DFT results

Formula	Space group	Method	Remark	ΔE_mix vs. Cm InGaAl4Sb6 and Cm InGaAl4As6 [meV atom⁻¹]
InGaAl4SbAs5	Cm	r2SCAN+D3(BJ)	doubtful: it includes the strain energy of another functional's geometry	29.39